Computed values

Crystal & Method & Remark & Result \\
\hline
the Σ33 (554)[1-10] symmetric tilt grain boundary in bcc W & PBEsol & the same calculation in r2SCAN missed its lab check & specific grain boundary energy 2.648 J/m2 \\
Σ5 (310)[001] symmetric tilt grain boundary in CsCl-type RhAl & PBEsol & not checked against measurements & specific grain boundary energy 1.473 J/m2 \\
Σ3 (111)[1-10] symmetric tilt grain boundary in bcc Fe & RPBE & the same calculation in r2SCAN missed its lab check; a lower structure may exist & specific grain boundary energy 1.554 J/m2 \\
Al (fcc) Σ=3 asymmetric tilt boundary, GB planes (11 11 $\bar{1}$)/(115), rotation axis [1$\bar{1}$0] & PBEsol & the same calculation in r2SCAN missed its lab check & specific grain boundary energy 0.312 J/m2 \\
symmetric Σ17 (530) [001] tilt grain boundary in face-centered cubic copper & RPBE & the same calculation in r2SCAN missed its lab check & specific grain boundary energy 0.748 J/m2 \\
asymmetric 27.8° grain boundary (2 -8 7)/(-10 4 1) (Σ13) in fluorite NiSi2 & r2SCAN & not checked against measurements & interfacial energy of the grain boundary 1.08 J/m2 \\
the (30-31)[1-210] symmetric tilt grain boundary in hcp Zr & PBEsol & the same calculation in r2SCAN missed its lab check; a lower structure may exist; may depend on the cell's size & specific grain boundary energy 0.474 J/m2 \\
the Σ19 (331)[1-10] symmetric tilt grain boundary in fluorite CoSi2 & RPBE & not checked against measurements; may include another fault beside the boundary; a lower structure may exist & specific grain boundary energy 0.725 J/m2 \\
(31$\bar{4}$4) twin–matrix interface in TaN (structure type WC) & r2SCAN & not checked against measurements; a lower structure may exist & interfacial energy of the grain boundary 3.361 J/m2; interfacial excess volume per unit area 0.48 Å \\
(20$\bar{2}$3) symmetric tilt boundary about the [1$\bar{2}$10] axis in hexagonal close-packed Os & RPBE & the same calculation in r2SCAN missed its lab check & specific grain boundary energy 2.082 J/m2 \\
(20$\bar{2}$5) symmetric tilt boundary about the [1$\bar{2}$10] axis in hexagonal close-packed Ru & PBEsol & the same calculation in r2SCAN missed its lab check & specific grain boundary energy 1.659 J/m2 \\
the (111) twin boundary in β-Ga2O3 & r2SCAN & not checked against measurements & specific grain boundary energy 0.742 J/m2; grain boundary excess volume per unit area -0.01 Å \\